Simulation summary

When LuMoO4 (space group C2/c) is calculated with r²SCAN, the mass density is 7.91 g/cm^3, the E_hull (compound itself excluded from the hull) is 12 meV per atom and the cohesive energy (E_coh) is 6.44 eV per atom.

We ran r²SCAN on LiTi3O6 (space group C2/c) and found that its mass density is 3.87 g/cm^3, its E_hull (compound itself excluded from the hull) is 25 meV per atom, its cohesive energy (E_coh) is 6.41 eV per atom and its N(E_F) is 0.30 per eV per atom.

We ran r²SCAN on Ba3In2O5Te (space group Pmma) (no spin) and found that its mass density is 6.48 g/cm^3 and its cohesive energy (E_coh) is 4.77 eV per atom.

We ran r²SCAN on Cr4SiSe8 (space group F-43m) and found that its mass density is 5.10 g/cm^3, its E_hull (compound itself excluded from the hull) is 40 meV per atom and its cohesive energy (E_coh) is 3.71 eV per atom.

When CaAgSi2 (space group Cmcm) is calculated with r²SCAN, the mass density is 4.32 g/cm^3, the E_hull (compound itself excluded from the hull) is 42 meV per atom, the cohesive energy (E_coh) is 3.92 eV per atom and the N(E_F) is 0.22 per eV per atom.

When Pd2AsTe (space group P21/c) is calculated with r²SCAN, the mass density is 8.75 g/cm^3, the E_hull (compound itself excluded from the hull) is 48 meV per atom, the cohesive energy (E_coh) is 3.67 eV per atom and the N(E_F) is 0.48 per eV per atom.

When YMoO3 (space group Pnma) is calculated with r2SCAN+U, the mass density is 6.25 g/cm^3 and the E_hull (compound itself excluded from the hull) is -22 meV per atom.

When CaPtTeO6 (space group P312) is calculated with r²SCAN, the mass density is 6.47 g/cm^3, the E_hull (compound itself excluded from the hull) is -53 meV per atom and the cohesive energy (E_coh) is 4.58 eV per atom.

We ran r²SCAN on Y6As5 (space group C2/m) and found that its mass density is 5.21 g/cm^3, its E_hull (compound itself excluded from the hull) is 20 meV per atom, its cohesive energy (E_coh) is 5.18 eV per atom and its N(E_F) is 0.25 per eV per atom.

When Ti3Rh2In3 (space group P-62m) is calculated with r²SCAN, the mass density is 8.19 g/cm^3, the E_hull (compound itself excluded from the hull) is -5 meV per atom, the cohesive energy (E_coh) is 4.57 eV per atom and the N(E_F) is 0.40 per eV per atom.

When La4ThSbTe4 (space group I4/m) is calculated with r2SCAN+rVV10, the mass density is 7.07 g/cm^3, the E_hull (compound itself excluded from the hull) is 22 meV per atom, the cohesive energy (E_coh) is 5.28 eV per atom and the N(E_F) is 0.71 per eV per atom.

We ran r²SCAN on AlB2 (space group P6/mmm) and found that its mass density is 3.18 g/cm^3, its E_hull (compound itself excluded from the hull) is 18 meV per atom, its cohesive energy (E_coh) is 5.37 eV per atom and its N(E_F) is 0.12 per eV per atom. In experiments on it, the density is 3.16 g/cm³.